Calculated properties

compound	space group	system	functional	electron effective mass m* [m₀]
SnICl	Pmn2$_{1}$, #31	carriers: electrons	HSE06 with spin-orbit coupling where it matters, over all directions	0.72
Zn$_{2}$CuYTe$_{4}$	R3m, #160	-	HSE06 with spin-orbit coupling where it matters, over all directions	0.49
Sr$_{3}$InB$_{3}$O$_{9}$	R$\bar{3}$, #148	carriers: electrons	HSE06 with spin-orbit coupling where it matters	0.60
GaSiTe	R$\bar{3}$m, #166	-	HSE06 with spin-orbit coupling where it matters, over all directions	0.40
CuAu-ordered AlGaAs$_{2}$	-	-	HSE06 with spin-orbit coupling where it matters, over all directions	0.17
GaAlSi2As2	P3m1	-	HSE06 with spin-orbit coupling where it matters, over all directions	0.37
ZnInPTe	R3m	carriers: both	HSE06 with spin-orbit coupling where it matters	0.11
HgSrO$_{2}$	R$\bar{3}$m, #166	-	HSE06 with spin-orbit coupling where it matters, over all directions	0.78
InGePS	P63mc	-	HSE06 with spin-orbit coupling where it matters, over all directions	0.42
AlZnON	R3m, #160	-	HSE06 with spin-orbit coupling where it matters, over all directions	0.29
half-Heusler NiTiGe	-	-	HSE06 with spin-orbit coupling where it matters, over all directions	0.68
hafnium pyroarsenate	P6$_{3}$/m, #176	-	r2SCAN meta-GGA	0.64
rutile-type calcium bromide	-	-	r²SCAN, without spin-orbit coupling, over all directions	0.89
Sc$_{4}$C$_{3}$	I$\bar{4}$3d, #220	-	HSE06 with spin-orbit coupling where it matters, over all directions	0.37
Zn2GaPN4	Pmn21	-	r²SCAN, without spin-orbit coupling, over all directions	0.31
SnScS$_{3}$	R$\bar{3}$, #148	-	r²SCAN+rVV10, without spin-orbit coupling, over all directions	0.72